First-principles data

[r²SCAN] amorphous InGaZnO₄ with a low mass density of 4.75 g cm⁻³, 24 Zn atoms, defect-free, quenched sample 7 (remark: not checked against measurements; a learned potential made the glass): initial-state Zn 1s core-level shift (CLS) from the mean binding energy of all Zn sites, averaged over the 3 with 3 O nearest neighbours = 0.57 eV, initial-state Zn 1s core-level shift (CLS) from the mean binding energy of all Zn sites, averaged over the 21 with 4 O nearest neighbours = -0.08 eV